* LiYPdSi (space group F-43m): DFT (r2SCAN) enthalpy of formation -0.73 eV/atom
* TiPt5 (space group Cmmm, No. 65): r2SCAN+SOC enthalpy of formation -0.64 eV/atom
* InGaBAs3 (space group Imm2, No. 44): hybrid DFT (HSE06) theoretical band gap 0.77 eV
* BeMgSi2P4 (space group I-4): DFT (PBEsol) mean atomic volume 18.6 A^3/atom